{"formula": "clean (0001) surface of β-Si3N4", "case": "F atom (in F4W; bonded to W; one of 3 alike) of reacted WF6 (split into F4W (on N and Si) and 2 × F (on Si)), surface concentration Γ = 0.67 nm⁻²", "xc": "PBEsol ΔSCF on r2SCAN+rVV10 geometries", "remark": "not checked against measurements; the surface is metastable, as it has a lower form; other products may be lower; less sure, as electrons probably drifted into a level that the hole pulls down", "ΔE_B(F 1s) relative to W-bonded F in WF6 gas [eV]": -1.14}
{"formula": "alpha-Al2O3", "sg": "R-3c", "case": "F on O's site next to a vacancy of O, charge +1, atom: F with 4 Al at 1.92 to 2.17 Å, part of the defect", "xc": "r2SCAN ΔSCF", "remark": "such values missed their lab check, which had only other elements", "ΔE_B(F 1s) relative to F_O (q = +1) [eV]": -0.25, "initial-state contribution to the F 1s core-level shift relative to substitutional F on the O site in charge state +1 [eV]": -0.10, "final-state component of the F 1s CLS (vs. F_O with q = +1) [eV]": -0.15}
{"formula": "bare (-111) surface of monoclinic HfO2", "case": "F atom (bonded to Hf of the surface) of reacted ClF3 (split into ClF (on O) and 2 × F (on Hf)), surface concentration Γ = 0.76 nm⁻²", "xc": "r2SCAN ΔSCF on r2SCAN+rVV10 geometries", "remark": "not checked against measurements; other products may be lower", "F 1s XPS chemical shift from gas-phase ClF3 (reference averaged over its chemically distinct F atoms bonded to Cl) [eV]": -3.38, "initial-state part of the F 1s shift (relative to F bonded to Cl in gaseous ClF3, the mean over its unlike such atoms) [eV]": -2.03, "final-state (screening) part of the F 1s shift (relative to F bonded to Cl in gaseous ClF3, the mean over its unlike such atoms) [eV]": -1.35}
{"formula": "B1 MgO", "case": "vacancy–fluorine defect pair (V_{Mg}–F_{O}), charge -1, atom: F with 5 Mg at 2.06 to 2.18 Å, part of the defect", "xc": "HSE06 ΔSCF on r2SCAN geometries", "remark": "such values missed their lab check, which had only other elements", "ΔE_B(F 1s) relative to F_O (q = +1) [eV]": -1.24}
{"formula": "clean Mo(110) surface", "case": "F atom (in F5W; bonded to W) of the adsorbed product of the step WF6 → WF5* + F*, surface concentration Γ = 0.89 nm⁻²", "xc": "PBEsol ΔSCF on r2SCAN+rVV10 geometries", "remark": "not checked against measurements; the product may have lower forms; a charge-transfer final state, so the main line may lie higher", "F 1s XPS chemical shift referenced to F bonded to W in the free WF6 molecule after addition of the adsorbate-free surface's work function [eV]": -5.31}
{"formula": "SiO2 (amorphous, 4.1 surface OH per nm²)", "case": "F atom (bonded to Ta; F-Ta 1.87 Å; one of 4 alike) of intact adsorbed TaF5, surface concentration Γ = 0.69 nm⁻²", "xc": "PBEsol ΔSCF on r2SCAN+rVV10 geometries", "remark": "not checked against measurements; one small patch, and a learned potential made the glass; the surface is metastable, as it has a lower form", "F 1s BE relative to that of F bound to Ta in TaF5 vapor (1.84 Å from the adjacent heavy atom) [eV]": -1.99}
{"formula": "Ru(0001), with a quarter layer of O in hcp hollows (2×2)", "case": "F atom (bonded to W, and to Ru of the surface; one of 2 alike) of intact adsorbed WF6, coverage 0.99 per nm²", "xc": "PBEsol ΔSCF on r2SCAN+rVV10 geometries", "remark": "not checked against measurements; partly dissociated, with a bond stretched by over 18%; a bond of the surface opens", "F 1s XPS chemical shift referenced to F bonded to W in the free WF6 molecule after addition of the adsorbate-free surface's work function [eV]": -4.63}
{"formula": "hafnon (HfSiO4)", "case": "vacancy–fluorine defect pair (V_{O}–F_{O}), charge +1, atom: F with 1 Si at 1.79 Å and 2 Hf at 2.25 to 2.46 Å, part of the defect", "xc": "HSE06 ΔSCF on r2SCAN geometries", "remark": "such values missed their lab check, which had only other elements", "ΔE_B(F 1s) relative to F_O (q = +1) [eV]": -1.19}